First-principles data

According to SOGGA, IrPt7Ni2 in Cm, monoclinic has a spin polarisation near the Fermi level of -16.08 % and a largest single-site spin moment (m_max) of 0.710 μB. According to r²SCAN, a neutral Fe vacancy (VFe) in LaMnFeSi2 in I-4m2, tetragonal (25-atom simulation cell) has a spin polarisation near the Fermi level of -28.03 %, a net spin magnetisation per cell of 26.86 μB and a largest single-site spin moment (m_max) of 3.504 μB. According to PBEsol, Au substituting for Cu (next to 4 Cr and 8 Pt) in CrPt4Cu3 in C2/m (1 in 12) (remark: doubtful: the average over energy may be far from the value at the Fermi level itself, and can even change the other way) has a spin polarisation near the Fermi level of 27.77 %. At the PBEsol level, Pd-site Cu (CuPd) in ScPdNi2 in P4/mmm, tetragonal (sublattice concentration 1/8) (remark: doubtful: the average over energy may be far from the value at the Fermi level itself, and can even change the other way) shows a spin polarisation near the Fermi level of -17.22 %.